Simulation summary

According to PBE0-D3(BJ) on r2SCAN+rVV10 geometries, one Kr atom in amorphous HfAl2O5 network (remark: not checked against measurements; a learned potential made the glass; in some cells one of the path's saddles is unconfirmed, so the barrier may be too low, or a lower path may be missing, or counted from a lower form of the glass) has a median percolation barrier for diffusion through 5 glass cells, each measured from its deepest site of 4.08 eV.